1. Zr₂Li₃NaS₆ (C2/m): DFT-HSE06 computed lowest direct bandgap 2.20 eV, computed band gap including spin-orbit coupling 2.08 eV